Calculated properties

GGA-PBE predicts that YScGeSiO7 (space group P1, #1) has a mean electron effective mass of 0.55 electron masses.
r2SCAN meta-GGA predicts that the point defect v_Hf[0] in HfSiC2 (space group R3m, #160) (28-site supercell, all Δμ = 0 relative to the elemental phases) has a formation energy of 7.52 eV.
r2SCAN meta-GGA gives Al5SbP2As2 (space group P1, #1) (remark: doubtful: it includes the strain energy of another functional's geometry) an energy of mixing from Al5P3As2 and Al5Sb3As2 in the Imm2 structure of 16.95 meV/atom.
PET-OMat-S (machine-learned potential) gives B1 SnC (001) (d_slab = 7.1 Å) a surface energy of 0.67 J/m².
GGA-PBEsol gives CuV2O6 (100) (space group P-1, #2) (d_slab = 10.4 Å) an ionization potential of 6.70 eV.
GGA-PBE gives the point defect v_S[0] in TaSnS2 (space group P63/mmc, #194) (periodic cell with 32 atoms) a mean outward shift of the defect site's first shell of neighbours of -0.088 Å and a largest shift of a host atom of 0.100 Å.
rev-vdW-DF2 predicts that WSeTe (space group Imm2) has a lattice constant a of 3.425 Å, a lattice constant b of 27.74 Å, a lattice constant c of 5.915 Å, a density of 9.230 g/cm³, a mean distance to the nearest neighbour of 2.609 Å and a mean spacing of the layers of 6.934 Å.
GGA-PBEsol gives ScInF6 (10-10) (space group R-3, #148) (d_slab = 8.1 Å) (remark: doubtful: the cells may differ in a second way, such as a distortion that only some of them made, so their differences needn't come from the stated change) a distance between the film's outermost nuclei of 9.763 Å.
r2SCAN meta-GGA gives NiCuAl2 (110) (space group P4/mmm, #123) (d_slab = 8.2 Å) (remark: doubtful: it includes the strain energy of another functional's geometry) a surface energy of 1.45 J/m².
GGA-PBEsol predicts that a (100) film of MnO2 (about 9 Å thick, with S for the outermost O) has a density of states within about 0.2 eV of the Fermi level of 0.283 states/eV per atom, a spin polarisation near the Fermi level of 52.63 % and a largest spin moment on one atom of 2.797 μB.
r2SCAN meta-GGA predicts that LaLuRh6B4 (space group P6/mmm, #191) has a density of states within about 0.4 eV of the Fermi level of 0.346 states/eV per atom.
revPBE predicts that the point defect W_Se[0] (next to 1 Mo and 2 W) in a sheet of WMo2S2Se4 (27-site supercell, all Δμ = 0 relative to the elemental phases) (remark: doubtful: it includes the strain energy of another functional's geometry) has a formation energy of 5.98 eV.